DFT results

Formula & Symmetry & Case & Functional & Atomic volume [Å³ per atom] \\
\hline
Ag$_{2}$ZnPbSe$_{4}$ & I$\bar{4}$2m & at 3 gigapascals & optPBE-vdW & 26.8 \\